Simulation summary

transition state of the gas-phase oxidative addition Ir(C2H4)Cp + CH3CH2I → Ir(C2H4)(C2H5)CpI, via the spin-singlet route | ωB97X-D3(BJ) | modulus of the imaginary frequency ω‡ 448 cm⁻¹ | total Hirshfeld charge of the reactant 1 fragment -0.09 e
BBr3 + HCl → BBr2Cl + HBr TS (protolysis, gas phase), via the spin-singlet route | ωB97X-D3(BJ) | modulus of the imaginary frequency ω‡ 914 cm⁻¹ | total Hirshfeld charge of the reactant 1 fragment -0.13 e
transition state for the insertion reaction SiBr4 + SiH2 → SiH2BrSiBr3 in the gas phase, via the spin-singlet route | ωB97X-D3(BJ) | modulus of the imaginary frequency ω‡ 108 cm⁻¹ | total Hirshfeld charge of the reactant 1 fragment 0.12 e
the transition state of the gas-phase ligand exchange CrO2Cl2 + BH3 → CrH(O)2Cl + BH2Cl, singlet path, step 2 of 2 | ωB97X-D3(BJ) | modulus of the imaginary frequency ω‡ 110 cm⁻¹ | d(Cr–B) of the additional bond between the reactants 2.30 Å | Cr-B Mayer bond order (extra bond between the reactants) 0.36 | total Hirshfeld charge of the reactant 1 fragment 0.10 e